Calculated properties

1. YNbCoNi (Amm2), at 6 GPa: LDA average DOS within approximately ±0.2 eV of the Fermi level 0.773 states/eV per atom, avg. Fermi velocity v_F 3.016 10⁵ m/s
2. AlAuY (F-43m): PBE density 7.213 g/cc, average nearest-neighbor distance ⟨d_NN⟩ 2.860 Å, unit cell dimension a 6.605 Å, mean bond length between the Y site and its 4 nearest neighbours 2.860 Å